Calculated properties

Compound; Space group; Functional; Average QTAIM charge of Sc [e]; Average QTAIM charge of Ni [e]; Average QTAIM charge of In [e]
In6Ni6Sc; Immm, no. 71; DFT-r2SCAN; 1.50; -0.38; 0.13